Simulation summary

When trigonal Cs3CmSb2O6 (P-3m1) is calculated with r²SCAN, the volume is 22.9 Å³ per atom.

We ran r²SCAN on Ra2PmRuO6 (Fm-3m) and found that its mean electron mass is 0.85 electron masses.